{"compound": "GeSnO4", "space_group": "P-6m2", "method": "r²SCAN", "mass per unit volume [g/cm^3]": 2.891, "average nearest-neighbor distance [Å]": 1.766, "unit-cell parameter a [Å]": 5.921, "lattice constant c [Å]": 9.661, "⟨d⟩ from the Sn site to its 4 NNs [Å]": 1.906}
{"compound": "pyrochlore Hg2Nb2O7", "system": "+0.5% equibiaxial strain in (001)", "method": "GGA-PBEsol", "mass per unit volume [g/cm^3]": 8.087, "average nearest-neighbor distance [Å]": 2.052, "shortest Nb nearest-neighbour distance [Å]": 1.969, "distance from Nb to its farthest first-shell neighbor [Å]": 1.977, "out-of-plane strain normal to (001) [%]": -0.486}
{"compound": "Li3BIn", "space_group": "Pm-3m", "method": "GGA-PBE", "mass per unit volume [g/cm^3]": 2.994, "average nearest-neighbor distance [Å]": 2.345, "unit-cell parameter a [Å]": 4.331, "⟨d⟩ from the Li site to its 2 NNs [Å]": 2.165}
{"compound": "Ru2Al9", "space_group": "#14", "method": "GGA-PBE", "mass per unit volume [g/cm^3]": 4.071, "average nearest-neighbor distance [Å]": 2.523, "unit-cell parameter a [Å]": 6.339, "unit-cell edge length b [Å]": 6.518, "lattice constant c [Å]": 8.831, "conventional-cell β [°]": 95.82}
{"compound": "ScCu2", "space_group": "#141", "method": "GGA-PBE", "mass per unit volume [g/cm^3]": 6.152, "average nearest-neighbor distance [Å]": 2.701, "unit-cell parameter a [Å]": 3.992, "lattice constant c [Å]": 23.32, "⟨d⟩ from the Cu site to its 12 NNs [Å]": 2.787}
{"compound": "ScNbAs2Cl2", "space_group": "#187", "method": "PBE+D3(BJ)", "mass per unit volume [g/cm^3]": 4.995, "average nearest-neighbor distance [Å]": 2.663, "unit-cell parameter a [Å]": 3.142, "lattice constant c [Å]": 13.94, "⟨d⟩ from the Sc site to its 12 NNs [Å]": 2.968}
{"compound": "BiSbTe4", "space_group": "#187", "method": "PBE+D3(BJ)", "mass per unit volume [g/cm^3]": 7.558, "average nearest-neighbor distance [Å]": 3.109, "unit-cell parameter a [Å]": 4.046, "lattice constant c [Å]": 13.04, "⟨d⟩ from the Sb site to its 6 NNs [Å]": 3.077}
{"compound": "GeTi3C3Sn", "space_group": "#47", "method": "r²SCAN", "mass per unit volume [g/cm^3]": 6.017, "average nearest-neighbor distance [Å]": 2.267, "unit-cell parameter a [Å]": 3.307, "unit-cell edge length b [Å]": 3.313, "lattice constant c [Å]": 9.343, "d_avg (Ti site to first-shell neighbours) [Å]": 2.307}
{"compound": "Pt2HgTe3", "space_group": "P-3m1", "method": "r²SCAN", "mass per unit volume [g/cm^3]": 10.59, "average nearest-neighbor distance [Å]": 2.682, "unit-cell parameter a [Å]": 7.949, "lattice constant c [Å]": 5.578, "⟨d⟩ from the Te site to its 3 NNs [Å]": 2.660}
{"compound": "Hg3S2Se", "space_group": "P3m1", "method": "GGA-PBE", "mass per unit volume [g/cm^3]": 7.295, "average nearest-neighbor distance [Å]": 2.614, "unit-cell parameter a [Å]": 4.304, "lattice constant c [Å]": 10.57, "⟨d⟩ from the Hg site to its 4 NNs [Å]": 2.639}
{"compound": "HfCrN2", "space_group": "#187", "method": "GGA-PBEsol", "mass per unit volume [g/cm^3]": 10.91, "average nearest-neighbor distance [Å]": 2.106, "unit-cell parameter a [Å]": 2.867, "lattice constant c [Å]": 5.527, "⟨d⟩ from the Cr site to its 6 NNs [Å]": 2.051}
{"compound": "BaSrRhO4", "space_group": "#107", "method": "GGA-PBE", "mass per unit volume [g/cm^3]": 6.233, "average nearest-neighbor distance [Å]": 2.190, "unit-cell parameter a [Å]": 3.986, "lattice constant c [Å]": 13.14, "⟨d⟩ from the Rh site to its 6 NNs [Å]": 2.024}
{"compound": "SnPd4Te5Se5", "space_group": "#156", "method": "r2SCAN+rVV10", "mass per unit volume [g/cm^3]": 7.514, "average nearest-neighbor distance [Å]": 2.676, "unit-cell parameter a [Å]": 3.945, "lattice constant c [Å]": 25.86, "⟨d⟩ from the Sn site to its 6 NNs [Å]": 2.933}
{"compound": "Zn3SeTe2", "space_group": "#164", "method": "GGA-PBEsol", "mass per unit volume [g/cm^3]": 6.918, "average nearest-neighbor distance [Å]": 2.737, "unit-cell parameter a [Å]": 3.886, "lattice constant c [Å]": 9.732, "⟨d⟩ from the Zn site to its 6 NNs [Å]": 2.770}
{"compound": "Li3Al2Bi2", "space_group": "#12", "method": "GGA-PBEsol", "mass per unit volume [g/cm^3]": 5.146, "average nearest-neighbor distance [Å]": 2.808, "unit-cell parameter a [Å]": 16.50, "unit-cell edge length b [Å]": 4.521, "lattice constant c [Å]": 4.377, "conventional-cell β [°]": 103.2}
{"compound": "KNaCr2Se4", "space_group": "#12", "system": "spins antiparallel between neighbouring (001) planes", "method": "GGA-PBEsol", "mass per unit volume [g/cm^3]": 4.702, "average nearest-neighbor distance [Å]": 2.655}
{"compound": "Sn6SSe3Te2", "space_group": "C2/m", "method": "r²SCAN", "mass per unit volume [g/cm^3]": 6.008, "average nearest-neighbor distance [Å]": 2.992, "unit-cell parameter a [Å]": 18.85, "unit-cell edge length b [Å]": 4.320, "lattice constant c [Å]": 8.635, "conventional-cell β [°]": 103.6}
{"compound": "KNa7B4O10", "space_group": "#1", "method": "GGA-PBE", "mass per unit volume [g/cm^3]": 2.472, "average nearest-neighbor distance [Å]": 1.743, "unit-cell parameter a [Å]": 6.377, "unit-cell edge length b [Å]": 6.801, "lattice constant c [Å]": 6.889, "⟨d⟩ from the K site to its 4 NNs [Å]": 2.661}
{"compound": "BaSrHfSnO6", "space_group": "F-43m", "system": "+1.5% uniaxial strain along [110]", "method": "GGA-PBEsol", "mass per unit volume [g/cm^3]": 7.359, "average nearest-neighbor distance [Å]": 2.221, "shortest O nearest-neighbour distance [Å]": 2.047, "distance from O to its farthest first-shell neighbor [Å]": 2.067, "average lateral strain [%]": -0.378}
{"compound": "Zr3NbN4", "space_group": "#74", "method": "r²SCAN", "mass per unit volume [g/cm^3]": 7.476, "average nearest-neighbor distance [Å]": 2.246, "unit-cell parameter a [Å]": 4.542, "unit-cell edge length b [Å]": 4.544, "lattice constant c [Å]": 18.20}
{"compound": "SiGe", "space_group": "#13", "method": "GGA-PBE", "mass per unit volume [g/cm^3]": 4.838, "average nearest-neighbor distance [Å]": 2.539, "unit-cell parameter a [Å]": 2.752, "unit-cell edge length b [Å]": 7.135, "lattice constant c [Å]": 3.784, "conventional-cell β [°]": 111.5}
{"compound": "Sr2CdGaBi4", "space_group": "#119", "method": "GGA-PBE", "mass per unit volume [g/cm^3]": 7.930, "average nearest-neighbor distance [Å]": 3.271, "unit-cell parameter a [Å]": 4.837, "⟨d⟩ from the Ga site to its 12 NNs [Å]": 3.392}
{"compound": "InGa5N2As4", "space_group": "#6", "method": "GGA-PBEsol", "mass per unit volume [g/cm^3]": 5.717, "average nearest-neighbor distance [Å]": 2.195, "unit-cell parameter a [Å]": 6.562, "unit-cell edge length b [Å]": 3.806, "lattice constant c [Å]": 9.201, "conventional-cell β [°]": 90.13}
{"compound": "VNbO4", "space_group": "#113", "system": "spins antiparallel between neighbouring (100) planes", "method": "GGA-PBEsol", "mass per unit volume [g/cm^3]": 5.350, "average nearest-neighbor distance [Å]": 1.957}